First-principles data

| Formula | Space group | Theory | Theoretical E_g (direct) [eV] |
|---|---|---|---|
| Bi₃O₂Se₃ | I4/mmm | HSE06 | 0.91 |
| Bi₂Zr₅O₁₃ | P2₁/c | HSE06 | 3.57 |